Computed values

Zn_4 cluster on monolayer WS2, unreacted with the surface / r2SCAN+rVV10 (remark: this method missed its lab check) / heaped or upright minus flat-lying energy difference -0.22 eV
cluster of 5 bismuth atoms on the tungsten (110) surface with half a monolayer of oxygen ordered (2×1) in threefold hollow sites, unreacted with the surface / GGA-PBEsol (remark: the same calculation in r2SCAN+rVV10 missed its lab check; the flat form isn't level) / heaped or upright minus flat-lying energy difference 0.10 eV
supported Ni_4 cluster on NH2- and NH-covered β-Si3N4(10-10) (4.5 and 4.5 per nm², respectively), unreacted with the surface / HSE06+D3(BJ)//r2SCAN+rVV10 (remark: the same calculation in r2SCAN+rVV10 missed its lab check; an atom lies within the surface; a lower flat form between the capping groups may have been missed; the program warned about an electronic state) / heaped or upright minus flat-lying energy difference -0.40 eV
a 6-atom Bi cluster on bare InP(110), unreacted with the surface / r2SCAN+rVV10 (remark: this method missed its lab check; the flat form isn't level) / heaped or upright minus flat-lying energy difference -0.34 eV
W_3 on clean RuAl(110), unreacted with the surface / GGA-PBEsol (remark: the same calculation in r2SCAN+rVV10 missed its lab check) / heaped or upright minus flat-lying energy difference 2.38 eV
Zn_6 cluster on H-terminated 4H-SiC(0001) (one H per top-layer Si atom), unreacted with the surface / r2SCAN+rVV10 (remark: this method missed its lab check; a larger cell may hold a lower, longer shape) / heaped or upright minus flat-lying energy difference -0.02 eV
Nb_6 on clean ZrN(100), unreacted with the surface / r2SCAN+rVV10 (remark: this method missed its lab check; the program warned about an electronic state) / heaped or upright minus flat-lying energy difference 1.05 eV
titanium cluster containing 5 atoms, supported on rhodium(111), unreacted with the surface / GGA-PBEsol (remark: the same calculation in r2SCAN+rVV10 missed its lab check; a larger cell may hold a lower, longer shape) / heaped or upright minus flat-lying energy difference 2.80 eV
a 6-atom Pd cluster on monolayer MoSe2, unreacted with the surface / r2SCAN+rVV10 (remark: this method missed its lab check) / heaped or upright minus flat-lying energy difference -0.04 eV
Ru_4 on Si(111):CH3, one CH3 per outermost Si atom, unreacted with the surface / GGA-PBEsol (remark: the same calculation in r2SCAN+rVV10 missed its lab check; may include a change of the surface itself; an atom lies within the surface; the lowest form lies wholly beneath the top layer; the two forms lie at unlike depths, so it's no preference of shape; the flat form isn't level) / heaped or upright minus flat-lying energy difference 13.62 eV
a 5-atom Mn cluster on bare C54-TiSi2(001), unreacted with the surface / RPBE (remark: the same calculation in r2SCAN+rVV10 missed its lab check; rests on an intact structure that is metastable against reacting with the surface; the thin slab distorts; the surface is metastable, as it has a lower form) / heaped or upright minus flat-lying energy difference 0.27 eV
Zn_4 on clean NiAl(110), unreacted with the surface / RPBE (remark: the same calculation in r2SCAN+rVV10 missed its lab check; a larger cell may hold a lower, longer shape) / heaped or upright minus flat-lying energy difference 0.28 eV
Fe_4 on clean GaAs(110), unreacted with the surface / HSE06+D3(BJ)//r2SCAN+rVV10 (remark: the same calculation in r2SCAN+rVV10 missed its lab check; an atom lies within the surface; the two forms lie at unlike depths, so it's no preference of shape; rests on an intact structure that is metastable against reacting with the surface; its magnetic state differs between methods; the flat form isn't level) / heaped or upright minus flat-lying energy difference -0.56 eV
a 6-atom Sb cluster on Pt(111), unreacted with the surface / RPBE (remark: the same calculation in r2SCAN+rVV10 missed its lab check; a larger cell may hold a lower, longer shape) / heaped or upright minus flat-lying energy difference 3.67 eV
Mn_5 on clean TaC(100), unreacted with the surface / RPBE (remark: the same calculation in r2SCAN+rVV10 missed its lab check) / heaped or upright minus flat-lying energy difference -0.28 eV
Au_2 adsorbed on pristine CoSi2(111) with an outermost Si-Co-Si trilayer, unreacted with the surface / r2SCAN+rVV10 (remark: this method missed its lab check; the heaped form may be barely stable, or a saddle) / heaped or upright minus flat-lying energy difference 1.98 eV
cluster of 2 zinc atoms on an octahedrally coordinated (1T) SnS2 monolayer, unreacted with the surface / r2SCAN+rVV10 (remark: this method missed its lab check; the flat form isn't level) / heaped or upright minus flat-lying energy difference -0.38 eV
adsorbed Mn 6-mer on O-modified Ru(0001) (2×2 adlayer, θ = 1/4, hcp threefold sites), unreacted with the surface / GGA-PBEsol (remark: the same calculation in r2SCAN+rVV10 missed its lab check; a larger cell may hold a lower, longer shape; rests on an intact structure that is metastable against reacting with the surface) / heaped or upright minus flat-lying energy difference 0.46 eV
cluster of 4 gold atoms on an octahedrally coordinated (1T) PtSe2 monolayer, unreacted with the surface / rev-vdW-DF2 (remark: the same calculation in r2SCAN+rVV10 missed its lab check) / heaped or upright minus flat-lying energy difference -0.40 eV
Fe_6 cluster on monolayer MoTe2, unreacted with the surface / rev-vdW-DF2 (remark: the same calculation in r2SCAN+rVV10 missed its lab check; a larger cell may hold a lower, longer shape; the flat form isn't level) / heaped or upright minus flat-lying energy difference -0.85 eV
In_6 on bare Ge(100)-p(2×2) with tilted (buckled) dimers, unreacted with the surface / GGA-PBEsol (remark: the same calculation in r2SCAN+rVV10 missed its lab check; the flat form isn't level) / heaped or upright minus flat-lying energy difference 0.70 eV
a 3-atom In cluster on TiN(111), with a full layer of F in the places of the next N, unreacted with the surface / r2SCAN+rVV10 (remark: this method missed its lab check; a larger cell may hold a lower, longer shape; an idealized termination) / heaped or upright minus flat-lying energy difference 0.08 eV
adsorbed zinc cluster of 4 atoms on graphene, unreacted with the surface / r2SCAN+rVV10 (remark: this method missed its lab check) / heaped or upright minus flat-lying energy difference -0.56 eV
Ni_4 on clean RuO2(110), unreacted with the surface / RPBE (remark: the same calculation in r2SCAN+rVV10 missed its lab check; the slab's magnetism may be an artefact) / heaped or upright minus flat-lying energy difference 0.29 eV